Calculations on a neutral vacancy on the Bi sublattice (site 3 of 3) in nevskite (bismuth monoselenide) (space group P3̄m1) (supercell of 36 atoms, under bismuth-rich conditions) with SevenNet-l3i5+D3(BJ) (machine-learned potential) yield an E_form of 1.55 eV.

Calculations on the Ba₂LaNbO₆ (010) surface (space group C2/m) (6.1 Å thick film) with WC yield a theoretical smallest direct gap of 2.925 eV.